Computed values

Bi2O3 (bismuth oxide) [P63mc], compare: structure | PBEsol against the same structure relaxed again | PBEsol energy relative to the lower-energy structure in its trial report: 39 meV/atom
Rh2BaSi2 [I4/mmm], compare: structure | PBEsol against the same structure relaxed again | PBEsol energy relative to the lower-energy structure in its trial report: 11 meV/atom
D03 GaFe3 [Fm-3m], compare: structure | PBEsol against the same structure relaxed again | PBEsol energy relative to the lower-energy structure in its trial report: 18 meV/atom